- zirconium indium nitride Zr2InN (R-3m), (11-20) surface plane, slab thickness = 4.9 Å: DFT-PBEsol surface energy 1.77 J m-2
- VPdS2 (P-6m2), (11-20) surface, 9.2 Å film: r²SCAN+SOC (remark: doubtful: it includes the strain energy of another functional's geometry) surface energy 1.06 J m-2